ordered VSe$_{0.5}$S$_{0.5}$ in P$\bar{6}$m2, No. 187
functional: GGA-PBEsol
unit cell dimension a: 3.195 Å
cell parameter along the c axis: 6.276 Å
volumetric mass density: 6.373 g/cc
mean NN distance: 2.387 Å